Calculated properties

Compound	Space group	System	Functional	Result
trigonal silicon diselenide	P$\bar{3}$m1	-	PBE+D3(BJ)	energy difference ΔE with respect to the Ibam phase 22.85 meV atom⁻¹
InSbTe$_{2}$Se	-	two-dimensional structure, in the BiSbTe$_{2}$Se lattice	GGA-PBE	calculated minimum direct energy gap 0.869 eV